Relaxed structures from a DFT study of these cases:
- S on Si's site with added H near the interface of SiO2 on Si(001)
- S on Si's site near the interface of SiO2 on Si(001)

They can include metastable forms and reference structures, such as a clean host or a free molecule. Learned potentials proposed many of the starting structures, and made any amorphous part.

A periodic cell (H7O86SSi165, charge +2, net moment 1 μB), relaxed in r2SCAN:
259
Lattice="12.1738 0 0 0 12.1738 0 -0.3008 0.1299 29.8115" pbc="T T T"
O 0.964 8.337 -0.002
O 5.97 6.082 0.099
Si 9.355 11.259 0.107
O 3.802 1.403 0.21
Si 2.457 8.962 0.398
Si 2.251 0.937 0.528
O 10.408 10.09 0.469
Si 4.482 5.564 0.632
Si 11.725 7.686 0.622
Si 7.109 10.578 0.619
Si 5.281 1.936 0.687
Si 11.9 3.921 0.718
Si 7.459 6.626 0.66
Si 9.554 3.292 0.88
O 9.881 0.303 1.022
Si 2.314 10.996 1.67
Si 3.515 7.352 1.816
Si 6.107 0.092 1.911
Si 1.106 2.449 1.938
Si 7.201 8.601 1.921
Si 10.901 9.44 1.913
Si 8.41 4.974 2.026
Si 12.097 5.877 1.975
Si 4.817 3.749 2.064
Si 9.655 1.406 2.21
Si 4.166 11.576 3.131
Si 1.76 6.653 3.248
Si 5.322 8.023 3.228
Si 0.507 10.432 3.151
Si 2.91 3.156 3.301
Si 9.033 9.107 3.323
Si 7.795 0.703 3.423
Si 11.573 1.801 3.441
Si 6.639 4.296 3.401
Si 10.241 5.568 3.376
Si 3.537 1.237 4.545
Si 1.117 8.564 4.527
Si 5.988 6.193 4.63
Si 4.744 9.82 4.612
Si 10.864 3.695 4.687
Si 2.357 4.932 4.711
Si 9.644 7.356 4.75
Si 8.433 10.978 4.66
Si 12.116 12.125 4.709
Si 7.197 2.494 4.78
Si 1.771 0.628 5.998
Si 5.321 1.849 6.005
Si 0.512 4.321 6.034
Si 4.196 5.543 6.023
Si 11.515 7.988 6.004
Si 2.923 9.172 5.955
Si 6.582 10.384 5.996
Si 10.252 11.58 6.035
Si 9.052 3.088 6.075
Si 7.793 6.749 6.051
Si 5.976 0.037 7.362
Si 9.664 1.25 7.397
Si 1.136 2.47 7.353
Si 4.771 3.693 7.367
Si 8.412 4.918 7.412
Si 12.088 6.15 7.374
Si 3.56 7.368 7.359
Si 7.188 8.574 7.394
Si 10.866 9.775 7.399
Si 2.35 10.986 7.357
Si 7.809 0.653 8.72
Si 11.495 1.885 8.742
Si 2.953 3.088 8.718
Si 10.261 5.538 8.738
Si 1.743 6.74 8.723
Si 9.024 9.17 8.748
Si 0.518 10.428 8.727
Si 4.16 11.591 8.728
Si 6.581 4.284 8.762
Si 5.375 7.947 8.759
Si 1.105 8.574 10.044
Si -0.08 0.075 10.108
Si 3.565 1.265 10.075
Si 7.232 2.468 10.108
Si 10.898 3.725 10.114
Si 2.367 4.911 10.083
Si 5.964 6.108 10.144
Si 9.596 7.322 10.102
Si 4.779 9.782 10.094
Si 8.415 11.012 10.088
Si 5.397 1.84 11.438
Si 11.436 8.001 11.389
Si 2.913 9.183 11.399
Si 10.237 11.664 11.434
Si 1.748 0.697 11.462
Si 9.066 3.111 11.46
Si 0.595 4.304 11.482
Si 4.134 5.468 11.533
Si 7.801 6.684 11.509
Si 6.593 10.398 11.455
Si -0.097 6.183 12.714
Si 10.773 9.8 12.74
Si 2.331 10.996 12.747
Si 9.68 1.318 12.831
Si 3.517 7.391 12.786
Si 7.126 8.535 12.784
Si 6 12.218 12.83
Si 1.196 2.502 12.908
Si 4.831 3.619 12.861
Si 8.466 4.869 12.908
Si 0.453 10.411 14.019
S 1.63 6.85 14.079
Si 8.938 9.209 14.104
Si 4.159 11.489 14.125
Si 7.836 0.742 14.169
Si 11.508 1.921 14.223
Si 10.383 5.54 14.193
Si 5.322 7.932 14.214
Si 3.107 2.882 14.288
Si 6.612 4.204 14.285
Si 9.66 7.407 15.408
Si 1.038 8.612 15.401
Si 5.975 6.111 15.509
Si 8.372 11.063 15.451
Si -0.1 12.18 15.45
Si 10.949 3.741 15.65
Si 4.804 9.759 15.581
Si 3.619 0.986 15.655
Si 7.165 2.377 15.762
Si 2.774 4.464 15.931
Si 7.928 6.581 16.683
Si 10.292 11.409 16.736
Si 11.239 8.418 16.783
Si 2.848 9.24 16.756
Si 6.463 10.931 16.815
Si 1.785 12.179 16.843
Si 8.9 3.549 16.908
Si 5.552 1.039 17.034
Si 0.758 4.102 16.967
O 8.323 5.066 17.161
Si 4.521 5.398 17.2
O 10.817 9.92 17.205
O 2.209 10.648 17.29
H 1.455 6.271 17.59
O 0.66 5.722 17.723
H 5.251 4.328 17.944
O 7.819 7.602 17.948
H 10.052 12.235 17.948
O 2.989 8.158 18.011
O 6.936 10.166 18.198
O 1.324 0.654 18.261
O 0.856 3.221 18.325
O 11.435 7.763 18.273
O 9.252 3.072 18.434
Si 4.177 7.226 18.676
Si 7.015 8.681 18.845
O 10.541 5.333 18.887
Si 11.755 6.348 18.92
O 5.482 8.152 18.913
Si 1.567 1.989 19.128
Si 4.592 1.345 19.229
O 3.175 2.199 19.238
Si 9.731 4.096 19.604
O 4.293 12.011 19.789
O 5.607 2.134 20.208
O 0.464 6.411 20.22
O 3.736 6.717 20.166
O 7.793 8.788 20.246
O 8.496 4.726 20.401
O 0.805 1.859 20.539
O 10.804 3.364 20.514
H 2.118 11.015 20.621
O 6.113 5.747 20.773
O 8.002 1.446 21.045
O 8.714 11.121 21.129
Si 3.457 11.388 21.071
O 10.585 0.833 21.163
Si 11.546 2.137 21.247
H 2.478 7.996 21.245
Si 4.75 6.352 21.418
Si 6.572 2.035 21.51
Si 7.332 4.958 21.496
Si 8.104 9.691 21.566
Si 9.094 0.418 21.662
Si 0.563 6.989 21.746
O 4.199 10.083 21.67
O 1.738 8.083 21.853
O 6.803 3.537 22.061
O 11.326 7.683 22.067
O 3.384 0.365 22.202
O 5.091 7.708 22.205
O 4.05 5.232 22.332
O 6.708 9.852 22.343
O 9.175 9.01 22.539
Si 5.228 9.27 22.611
O 5.889 1.107 22.653
O 0.779 5.682 22.66
O 7.818 5.866 22.74
O 11.776 2.628 22.762
Si 4.358 1.149 23.224
O 3.911 2.694 23.171
O 9.979 4.567 23.207
O 8.997 0.538 23.27
Si 10.39 8.247 23.254
Si 3.891 4.234 23.604
Si 10.993 3.502 23.883
Si 8.968 5.652 23.867
O 9.768 7.028 24.125
Si 1.075 5.305 24.204
O 11.286 9.169 24.237
O 4.954 9.435 24.2
O 2.462 4.512 24.288
O 11.274 0.237 24.461
Si 9.823 0.931 24.601
O 4.249 0.456 24.686
O 5.053 4.51 24.699
O 10.071 2.52 24.765
O -0.09 4.316 24.754
O 1.126 6.673 25.04
O 1.689 12.008 24.954
O 4.803 7.053 25.125
O 8.365 5.114 25.253
Si 5.424 8.509 25.456
O 7.052 8.504 25.589
Si 0.211 12.172 25.602
Si 3.078 0.112 25.758
O 9.03 0.44 25.891
Si 4.943 5.628 25.872
Si 11.171 9.398 25.851
O 9.575 9.444 26.092
O -0.249 10.77 26.31
O 0.303 1.339 26.549
Si 1.107 7.39 26.49
O 2.251 8.533 26.5
O 11.852 8.15 26.646
Si 8.059 9.27 26.615
O 2.901 1.407 26.723
Si 7.741 5.076 26.739
O 3.304 11.013 26.722
O 3.664 5.269 26.768
O 6.277 5.759 26.762
O 7.431 10.75 26.825
O 4.81 8.974 26.883
O 7.447 3.553 27.171
Si 8.25 12.097 27.186
Si 3.315 9.489 27.252
Si 1.546 1.943 27.445
O 1.738 3.563 27.606
O 1.372 6.221 27.599
O 8.736 5.87 27.748
O 7.241 1.036 27.758
Si 2.465 5.018 27.813
O 8.16 8.466 28.011
Si 7.267 2.521 28.393
O 9.309 11.743 28.356
Si 8.736 7.15 28.777
O 3.013 9.397 28.842
O 1.257 1.225 28.873
H -0.169 4.293 29.123
O 5.876 2.631 29.234
H 6.017 10.488 29.192
O 8.544 2.798 29.34
O 3.149 5.16 29.278
O 10.263 7.425 29.314

A periodic cell (H7O86SSi165, charge +1), relaxed in r2SCAN:
259
Lattice="12.1738 0 0 0 12.1738 0 -0.3008 0.1299 29.8115" pbc="T T T"
O 0.955 8.342 -0.002
O 5.963 6.088 0.098
Si 9.348 11.265 0.111
O 3.794 1.41 0.206
Si 2.449 8.967 0.399
Si 2.244 0.942 0.529
O 10.402 10.098 0.472
Si 4.475 5.569 0.634
Si 11.717 7.691 0.626
Si 7.102 10.584 0.622
Si 5.274 1.943 0.687
Si 11.893 3.928 0.719
Si 7.452 6.632 0.663
Si 9.547 3.299 0.883
O 9.874 0.313 1.019
Si 2.306 11.002 1.67
Si 3.507 7.358 1.817
Si 6.099 0.1 1.912
Si 1.1 2.455 1.938
Si 7.194 8.606 1.923
Si 10.894 9.446 1.917
Si 8.403 4.981 2.028
Si 12.09 5.883 1.977
Si 4.811 3.754 2.065
Si 9.649 1.413 2.212
Si 4.157 11.584 3.131
Si 5.314 8.029 3.23
Si 0.5 10.439 3.154
Si 2.903 3.164 3.302
Si 1.752 6.66 3.25
Si 9.026 9.114 3.325
Si 7.788 0.71 3.423
Si 11.566 1.808 3.442
Si 6.632 4.303 3.403
Si 10.234 5.574 3.38
Si 3.53 1.245 4.546
Si 1.11 8.57 4.531
Si 5.98 6.199 4.631
Si 4.734 9.828 4.611
Si 10.858 3.7 4.691
Si 2.35 4.939 4.714
Si 8.425 10.985 4.661
Si 12.109 12.133 4.71
Si 7.192 2.502 4.78
Si 9.637 7.363 4.753
Si 1.764 0.637 6
Si 5.315 1.86 6.005
Si 0.505 4.328 6.037
Si 4.189 5.55 6.027
Si 11.508 7.996 6.009
Si 2.915 9.18 5.959
Si 6.57 10.394 5.994
Si 10.244 11.589 6.037
Si 9.045 3.093 6.079
Si 7.785 6.755 6.052
Si 5.97 0.049 7.361
Si 9.656 1.256 7.403
Si 1.13 2.478 7.358
Si 4.764 3.701 7.37
Si 8.405 4.923 7.416
Si 12.08 6.157 7.378
Si 3.552 7.376 7.363
Si 7.172 8.582 7.387
Si 10.859 9.785 7.401
Si 2.344 10.996 7.359
Si 7.799 0.662 8.726
Si 11.488 1.893 8.746
Si 2.947 3.096 8.725
Si 10.252 5.544 8.741
Si 1.736 6.747 8.727
Si 9.005 9.182 8.735
Si 0.513 10.44 8.732
Si 4.156 11.607 8.726
Si 6.573 4.291 8.767
Si 5.367 7.953 8.763
Si 1.099 8.583 10.043
Si -0.079 0.088 10.118
Si 3.562 1.274 10.083
Si 7.221 2.477 10.116
Si 10.894 3.731 10.121
Si 2.36 4.918 10.091
Si 9.569 7.338 10.085
Si 4.775 9.799 10.086
Si 8.407 11.016 10.089
Si 5.951 6.111 10.153
Si 11.405 8.016 11.359
Si 2.916 9.197 11.388
Si 10.231 11.671 11.432
Si 1.747 0.718 11.478
Si 5.388 1.853 11.454
Si 9.058 3.118 11.464
Si 0.589 4.31 11.49
Si 4.126 5.469 11.546
Si 7.793 6.686 11.511
Si 6.587 10.398 11.459
Si 12.042 6.209 12.675
Si 10.769 9.807 12.735
Si 2.33 11.003 12.743
Si 9.677 1.322 12.829
Si 3.509 7.408 12.773
Si 7.109 8.529 12.792
Si 5.997 12.22 12.83
Si 1.219 2.524 12.935
Si 4.8 3.617 12.891
Si 8.461 4.875 12.916
S 1.58 6.939 13.963
Si 0.449 10.425 14.018
Si 8.934 9.209 14.096
Si 4.161 11.482 14.122
Si 7.835 0.744 14.169
Si 11.506 1.933 14.213
Si 10.389 5.535 14.194
Si 5.313 7.903 14.231
Si 6.601 4.211 14.291
Si 3.093 2.936 14.376
Si 9.661 7.407 15.395
Si 1.042 8.621 15.379
Si 8.373 11.061 15.448
Si -0.098 12.195 15.443
Si 3.62 0.989 15.632
Si 5.954 6.09 15.551
Si 4.808 9.751 15.568
Si 10.995 3.742 15.652
Si 7.173 2.384 15.762
Si 2.746 4.656 15.875
Si 7.931 6.576 16.672
Si 2.856 9.233 16.745
Si 10.301 11.403 16.726
Si 11.248 8.412 16.763
Si 6.461 10.925 16.809
Si 1.797 12.181 16.831
Si 8.933 3.552 16.892
Si 5.549 1.038 17.021
Si 0.849 4.051 16.954
O 8.36 5.07 17.151
Si 4.514 5.317 17.244
O 10.824 9.913 17.198
H 1.325 6.279 17.349
O 2.208 10.643 17.273
O 0.656 5.675 17.73
O 7.841 7.599 17.942
H 10.056 12.221 17.942
H 5.358 4.364 18.035
O 3.021 8.176 18.009
O 11.466 7.747 18.247
O 6.931 10.154 18.192
O 1.337 0.65 18.255
O 9.269 3.074 18.427
O 0.839 3.222 18.366
Si 4.184 7.198 18.653
Si 7.018 8.666 18.833
O 10.539 5.348 18.923
Si 11.781 6.33 18.9
O 5.496 8.122 18.917
Si 1.565 1.984 19.13
Si 4.593 1.344 19.219
O 3.174 2.185 19.265
Si 9.737 4.094 19.602
O 4.312 12.008 19.792
O 5.609 2.13 20.206
O 0.469 6.415 20.218
O 3.736 6.728 20.166
O 7.795 8.784 20.241
O 8.491 4.703 20.405
O 0.802 1.827 20.546
O 10.793 3.349 20.526
H 2.128 11.009 20.611
O 6.113 5.746 20.78
O 8.001 1.446 21.054
O 8.705 11.119 21.132
Si 3.466 11.385 21.061
O 10.582 0.819 21.179
Si 11.546 2.124 21.245
H 2.476 7.977 21.215
Si 4.745 6.354 21.408
Si 6.568 2.035 21.508
Si 7.33 4.95 21.494
Si 8.103 9.681 21.558
Si 9.089 0.413 21.665
Si 0.571 6.982 21.738
O 4.206 10.084 21.673
O 1.765 8.054 21.861
O 6.794 3.535 22.07
O 11.342 7.69 22.073
O 3.381 0.357 22.201
O 5.09 7.7 22.218
O 4.047 5.231 22.327
O 6.714 9.838 22.351
O 9.181 9.008 22.532
Si 5.229 9.263 22.609
O 5.885 1.107 22.656
O 0.767 5.674 22.66
O 7.822 5.859 22.741
O 11.78 2.617 22.764
Si 4.353 1.146 23.218
O 3.902 2.691 23.175
O 9.986 4.566 23.209
Si 10.394 8.247 23.249
O 8.987 0.528 23.277
Si 3.889 4.235 23.596
Si 10.998 3.495 23.879
Si 8.973 5.65 23.863
O 9.771 7.028 24.121
Si 1.071 5.301 24.201
O 11.28 9.174 24.241
O 4.952 9.436 24.2
O 2.464 4.517 24.29
O 11.267 0.231 24.465
Si 9.816 0.929 24.599
O 4.242 0.456 24.684
O 5.05 4.51 24.695
O 10.07 2.518 24.762
O -0.085 4.305 24.757
O 1.117 6.669 25.039
O 1.681 12.007 24.955
O 4.795 7.054 25.13
O 8.372 5.117 25.254
Si 5.418 8.51 25.455
O 7.046 8.504 25.594
Si 0.205 12.171 25.604
Si 3.072 0.112 25.754
O 9.027 0.445 25.896
Si 4.94 5.626 25.868
Si 11.166 9.398 25.853
O 9.57 9.445 26.1
O -0.253 10.769 26.316
O 0.298 1.339 26.549
Si 1.102 7.388 26.486
O 2.246 8.533 26.496
O 11.848 8.149 26.647
Si 8.053 9.273 26.617
O 2.894 1.407 26.722
Si 7.741 5.079 26.736
O 3.298 11.014 26.72
O 3.665 5.264 26.77
O 6.276 5.758 26.756
O 7.426 10.753 26.824
O 4.804 8.977 26.882
O 7.446 3.556 27.17
Si 8.244 12.1 27.187
Si 3.309 9.49 27.25
Si 1.541 1.944 27.445
O 1.735 3.564 27.606
O 1.372 6.222 27.598
O 8.73 5.876 27.75
O 7.236 1.04 27.76
Si 2.463 5.018 27.812
O 8.151 8.47 28.014
Si 7.261 2.526 28.394
O 9.301 11.745 28.359
Si 8.728 7.155 28.781
O 3.003 9.398 28.84
O 1.251 1.227 28.872
H -0.178 4.301 29.123
O 5.869 2.637 29.231
H 6.015 10.495 29.191
O 8.537 2.804 29.342
O 3.144 5.162 29.278
O 10.255 7.432 29.315

A periodic cell (H7O86SSi165, charge +1), relaxed in HSE06:
259
Lattice="12.1738 0 0 0 12.1738 0 -0.3008 0.1299 29.8115" pbc="T T T"
O 0.962 8.339 0.035
O 5.973 6.094 0.13
Si 9.365 11.273 0.132
O 3.808 1.392 0.25
Si 2.456 8.964 0.416
O 10.42 10.116 0.508
Si 2.257 0.936 0.56
Si 4.485 5.571 0.644
Si 7.122 10.584 0.648
Si 5.289 1.931 0.709
Si 7.461 6.636 0.687
Si 11.722 7.693 0.653
Si 11.899 3.926 0.757
Si 9.555 3.305 0.919
O 9.872 0.328 1.034
Si 2.316 10.996 1.694
Si 3.515 7.355 1.832
Si 6.111 0.092 1.937
Si 7.203 8.608 1.946
Si 10.905 9.448 1.941
Si 1.109 2.452 1.964
Si 12.096 5.885 2.004
Si 4.82 3.753 2.073
Si 8.411 4.989 2.055
Si 9.654 1.415 2.236
Si 4.166 11.578 3.148
Si 5.321 8.028 3.244
Si 0.512 10.434 3.175
Si 2.915 3.164 3.315
Si 1.763 6.659 3.267
Si 9.035 9.111 3.345
Si 7.796 0.706 3.445
Si 6.637 4.302 3.416
Si 10.242 5.576 3.403
Si 11.576 1.803 3.46
Si 1.12 8.567 4.547
Si 3.539 1.243 4.554
Si 5.987 6.198 4.64
Si 4.74 9.824 4.624
Si 10.865 3.697 4.702
Si 2.36 4.936 4.725
Si 8.433 10.981 4.676
Si 12.117 12.128 4.726
Si 7.198 2.502 4.792
Si 9.645 7.363 4.772
Si 1.774 0.635 6.006
Si 5.321 1.858 6.011
Si 0.513 4.325 6.043
Si 4.198 5.55 6.035
Si 11.517 7.995 6.021
Si 2.923 9.178 5.97
Si 6.575 10.391 6.002
Si 10.251 11.585 6.047
Si 9.052 3.092 6.086
Si 7.79 6.752 6.06
Si 5.977 0.049 7.363
Si 9.662 1.253 7.406
Si 1.136 2.475 7.359
Si 4.771 3.699 7.372
Si 8.411 4.921 7.419
Si 12.087 6.154 7.383
Si 3.559 7.373 7.369
Si 7.175 8.58 7.39
Si 10.866 9.784 7.409
Si 2.352 10.995 7.363
Si 7.806 0.658 8.727
Si 11.494 1.89 8.743
Si 2.954 3.093 8.72
Si 10.259 5.541 8.741
Si 1.743 6.744 8.727
Si 9.007 9.182 8.732
Si 0.52 10.442 8.733
Si 4.164 11.608 8.725
Si 6.579 4.289 8.765
Si 5.372 7.95 8.764
Si 1.102 8.582 10.037
Si -0.074 0.09 10.116
Si 3.568 1.275 10.078
Si 7.23 2.476 10.109
Si 10.899 3.725 10.114
Si 2.365 4.913 10.083
Si 5.954 6.107 10.148
Si 9.566 7.337 10.074
Si 4.785 9.801 10.08
Si 8.413 11.014 10.088
Si 11.399 8.021 11.34
Si 5.396 1.853 11.441
Si 2.922 9.206 11.371
Si 10.238 11.666 11.426
Si 1.754 0.721 11.471
Si 9.066 3.113 11.456
Si 0.596 4.301 11.478
Si 4.128 5.463 11.538
Si 7.796 6.681 11.5
Si 6.593 10.397 11.455
Si 12.02 6.199 12.639
Si 10.778 9.805 12.728
Si 2.327 11.004 12.733
Si 9.684 1.317 12.818
Si 3.501 7.41 12.751
Si 7.115 8.522 12.779
Si 6.006 12.226 12.82
Si 1.218 2.52 12.935
Si 4.823 3.617 12.882
Si 8.468 4.871 12.901
S 1.536 7.007 13.875
Si 0.458 10.424 14.017
Si 8.942 9.201 14.08
Si 4.165 11.486 14.098
Si 7.843 0.743 14.16
Si 11.506 1.927 14.205
Si 10.388 5.527 14.174
Si 5.311 7.9 14.209
Si 6.621 4.201 14.283
Si 3.125 2.892 14.351
H 2.676 5.796 15.401
Si 9.696 7.411 15.375
Si 1.048 8.618 15.379
Si 8.386 11.056 15.426
Si -0.094 12.194 15.433
Si 5.984 6.092 15.525
Si 4.821 9.758 15.533
Si 3.628 0.955 15.643
Si 11.001 3.741 15.626
Si 7.187 2.375 15.761
Si 2.853 4.481 16.038
Si 7.961 6.592 16.637
Si 2.888 9.205 16.716
Si 10.309 11.39 16.71
Si 11.276 8.395 16.776
Si 6.475 10.917 16.779
Si 1.795 12.139 16.828
Si 8.947 3.565 16.878
Si 5.563 1.015 17.017
Si 0.769 4.175 17.02
O 8.353 5.075 17.094
O 10.84 9.906 17.155
O 2.207 10.6 17.225
Si 4.642 5.321 17.292
O 0.558 5.645 17.674
O 7.854 7.616 17.898
H 10.057 12.204 17.926
O 3.111 8.18 17.977
H 5.473 4.349 18.052
O 0.862 3.103 18.239
O 6.928 10.147 18.161
O 1.366 0.561 18.276
O 11.453 7.754 18.252
O 9.275 3.111 18.411
Si 4.225 7.202 18.668
Si 11.804 6.294 18.824
Si 7.051 8.67 18.816
O 5.545 8.103 18.945
O 10.457 5.432 18.975
Si 1.57 1.933 19.094
Si 4.592 1.307 19.221
O 3.179 2.156 19.217
Si 9.733 4.13 19.599
O 4.293 11.986 19.808
O 5.606 2.093 20.203
O 0.453 6.379 20.181
O 3.757 6.727 20.165
O 7.848 8.806 20.204
O 8.465 4.642 20.433
O 0.799 1.83 20.508
O 10.814 3.362 20.479
H 2.127 10.974 20.649
O 6.119 5.737 20.798
O 7.987 1.429 21.078
H 2.459 7.949 21.141
O 8.723 11.121 21.148
Si 3.462 11.367 21.09
O 10.575 0.84 21.157
Si 11.547 2.138 21.209
Si 4.75 6.347 21.415
Si 6.551 2.011 21.516
Si 7.316 4.918 21.515
Si 8.129 9.675 21.544
Si 9.098 0.417 21.674
Si 0.563 6.975 21.675
O 4.224 10.084 21.706
O 1.742 8.068 21.768
O 6.753 3.51 22.077
O 11.348 7.682 22.061
O 3.371 0.347 22.22
O 5.083 7.686 22.235
O 4.05 5.214 22.314
O 6.731 9.8 22.323
O 9.195 8.999 22.521
O 0.798 5.698 22.636
Si 5.248 9.246 22.618
O 5.867 1.088 22.663
O 11.781 2.622 22.729
O 7.807 5.811 22.77
Si 4.342 1.137 23.234
O 3.898 2.681 23.191
O 9.986 4.552 23.211
Si 10.403 8.231 23.234
O 9.021 0.535 23.285
Si 3.894 4.23 23.59
Si 11.018 3.494 23.859
Si 8.979 5.632 23.871
O 9.767 7.016 24.099
Si 1.088 5.316 24.169
O 11.275 9.153 24.241
O 4.997 9.42 24.212
O 2.476 4.529 24.279
O 11.288 0.229 24.488
Si 9.843 0.933 24.61
O 4.24 0.454 24.702
O -0.064 4.314 24.719
O 5.056 4.516 24.682
O 10.112 2.516 24.763
O 1.138 6.669 25.03
O 1.692 12 24.979
O 4.807 7.052 25.168
O 8.41 5.11 25.28
Si 5.435 8.506 25.481
O 7.058 8.502 25.637
Si 0.217 12.154 25.627
Si 3.079 12.279 25.777
O 9.05 0.457 25.909
Si 4.953 5.61 25.872
Si 11.178 9.375 25.851
O 9.588 9.42 26.122
O -0.244 10.745 26.315
Si 1.122 7.373 26.479
O 2.26 8.52 26.515
O 0.313 1.31 26.589
O 11.869 8.131 26.642
Si 8.074 9.271 26.644
O 3.299 11.007 26.74
O 2.905 1.393 26.75
Si 7.763 5.072 26.752
O 3.69 5.221 26.778
O 6.292 5.732 26.752
O 7.464 10.758 26.842
O 4.809 8.984 26.898
O 7.472 3.554 27.201
Si 8.278 12.106 27.203
Si 3.313 9.484 27.267
Si 1.554 1.928 27.473
O 1.75 3.548 27.635
O 1.396 6.201 27.582
O 7.272 1.044 27.781
Si 2.484 5.002 27.816
O 8.73 5.883 27.773
O 8.169 8.478 28.046
Si 7.282 2.525 28.42
O 9.324 11.748 28.381
Si 8.737 7.157 28.803
O 1.269 1.223 28.905
O 3.003 9.395 28.856
H -0.175 4.296 29.161
H 6.031 10.496 29.221
O 5.887 2.612 29.254
O 3.162 5.174 29.281
O 8.543 2.821 29.379
O 10.259 7.428 29.35
